Simulation summary

Crystal & Space group & Theory & Remark & Highest zone-center phonon frequency [cm-1] \\
\hline
ordered Al$_{0.5}$In$_{0.5}$SiTe$_{3}$ & P312 & rev-vdW-DF2 & without LO-TO splitting & 477 \\